Simulation summary

* diamond cubic Si (space group Fd-3m), Ag on Si's site, charge -1, spin 1, about C3v symmetry, nucleus: Si with 3 Si at 2.32 to 2.35 Å and 1 Ag at 2.46 Å, 2.46 Å from the atom with the most spin, mean of 3 alike: r²SCAN on HSE06 geometries (remark: the ground state is unsure) Voronoi atomic spin population ρ 0.279 electrons
* monoclinic HfO2 (space group P21/c), vacancy of O, charge +1, spin 1/2, on the O site with 3 Hf at a mean 2.08 Å, about C1 symmetry, nucleus: Hf with 7 O at 2.04 to 2.24 Å, 6.25 Å from the atom with the most spin: PBEsol on HSE06 geometries Voronoi atomic spin population ρ 0.005 electrons
* rutile tin(IV) oxide (space group P4_2/mnm, tetragonal), Ga_Sn defect, charge 0, spin 1/2, about C2v symmetry, nucleus: Sn with 6 O at 2.05 to 2.09 Å, 3.72 Å from the atom with the most spin, mean of 2 alike: PBEsol on HSE06 geometries Voronoi atomic spin population ρ -0.001 electrons
* InGaZnO4 (indium gallium zinc oxide) (space group P2/m, monoclinic), Cr_Ga defect, Ga and Zn ordered in rows, charge +2, spin 1/2, about Cs symmetry, nucleus: In with 6 O at 2.13 to 2.27 Å, 3.61 Å from the atom with the most spin, mean of 2 alike: PBEsol on HSE06 geometries Voronoi atomic spin population ρ 0.005 electrons